{"formula": "2H-molybdenum disulphide", "sg": "P63/mmc", "case": "F interstitial", "xc": "DD-RSH-CAM", "distance between F and its nearest neighbor S in the +1 charge state [Å]": 1.53}